Computed values

crystal	space group	system	theory	adsorption energy of CO by HSE06+D4 [eV]
Sb3AsS6	No. 26	(010) face	the study of adsorption in HSE06+D4 (starting from r2SCAN+rVV10's structures)	-0.35